Simulation summary

MgAgAs-type ErNiSb was studied in r²SCAN, where its distance between the nearest erbium and nickel atoms equals 2.71 Å and its distance between the nearest nickel and antimony atoms equals 2.71 Å.
Zr4TiCo [P4/mcc] was studied in r²SCAN, where its distance between the nearest zirconium and cobalt atoms equals 2.67 Å and its shortest Ti–Ti bond length equals 2.80 Å.
Au3GaLa4 [Pmm2] was studied in r²SCAN, where its distance between the nearest gold and gallium atoms equals 3.02 Å, its shortest Au–Au bond length equals 3.08 Å, its distance between the nearest lanthanum and gold atoms equals 3.17 Å and its distance between the nearest lanthanum and gallium atoms equals 3.19 Å.
Ir2SrZn2 [I4/mmm] was studied in r²SCAN, where its shortest Ir–Ir bond length equals 2.40 Å, its distance between the nearest iridium and zinc atoms equals 2.55 Å and its distance between the nearest strontium and iridium atoms equals 3.30 Å.
Au3CoZn4 [P4/mmm] was studied in r²SCAN, where its distance between the nearest cobalt and zinc atoms equals 2.53 Å and its distance between the nearest gold and zinc atoms equals 2.72 Å.
Within r2SCAN+U, CoF6LiRb2 [Immm] is found to have a distance between the nearest cobalt and fluorine atoms of 1.92 Å, a distance between the nearest lithium and fluorine atoms of 2.11 Å and a distance between the nearest rubidium and fluorine atoms of 2.88 Å.
InLaRu [Pnma] was studied in r²SCAN, where its distance between the nearest ruthenium and indium atoms equals 2.82 Å and its distance between the nearest lanthanum and ruthenium atoms equals 2.96 Å.
Within r²SCAN, GeLa3Zn3 [Imm2] is found to have a distance between the nearest zinc and germanium atoms of 2.53 Å, a shortest Zn–Zn bond length of 2.54 Å, a distance between the nearest lanthanum and zinc atoms of 3.17 Å and a distance between the nearest lanthanum and germanium atoms of 3.23 Å.
Within r²SCAN, Ba3Hf2O7 [I4/mmm] is found to have a distance between the nearest hafnium and oxygen atoms of 2.08 Å and a distance between the nearest barium and oxygen atoms of 2.66 Å.
Cs3MoSe3 [C2/m] was studied in r2SCAN+rVV10, where its shortest Mo–Mo bond length equals 2.26 Å, its distance between the nearest molybdenum and selenium atoms equals 2.44 Å and its distance between the nearest cesium and selenium atoms equals 3.44 Å.
CeO6SbV [P-31c] was studied in r2SCAN+U, where its distance between the nearest antimony and oxygen atoms equals 1.99 Å, its distance between the nearest vanadium and oxygen atoms equals 2.00 Å and its distance between the nearest cerium and oxygen atoms equals 2.31 Å.
LiTlRu2O8 [R-3] was studied in r²SCAN, where its distance between the nearest ruthenium and oxygen atoms equals 1.72 Å, its distance between the nearest lithium and oxygen atoms equals 2.11 Å and its distance between the nearest thallium and oxygen atoms equals 3.02 Å.